First-principles data

HSE06 on r²SCAN+rVV10 geometries gives 2H-MoS$_{2}$ (P63/mmc) substitutionally doped with tantalum to 5.8×10²⁰ cm⁻³ (3.12% of the molybdenum sites) (bulk layered structure, periodically repeated neutral impurities, r2SCAN+rVV10 lattice of the pure host, spin-orbit coupling not included) (remark: not checked against measurements) an impurity scattering potential for holes (rms matrix element times cell volume) at q = 0.57 Å⁻¹ and 0.48 eV from the valence band edge of 110 eV Å³.
LAK on r²SCAN geometries predicts that heavily doped GaSb (F-43m) with 3.12% substitution of Ga by Cd ([Cd] = 5.5×10²⁰ cm⁻³) (periodically arranged neutral impurities, cell dimensions from r2SCAN+rVV10 for the undoped crystal, no spin-orbit interaction) (remark: not checked against measurements) has an impurity scattering potential for holes (rms matrix element times cell volume) at q = 0.52 Å⁻¹ and 0.30 eV from the valence band edge of 86 eV Å³.
HSE06 on r²SCAN geometries gives ZnSe:Na (F-43m, [Na] = 1.4×10²¹ cm⁻³, 6.25% of the Zn sublattice) (periodic charge-neutral doping, pristine r2SCAN lattice constants, SOC not included) (remark: not checked against measurements) an impurity scattering potential for holes (rms matrix element times cell volume) at q = 0.78 Å⁻¹ and 0.21 eV from the valence band edge of 54 eV Å³.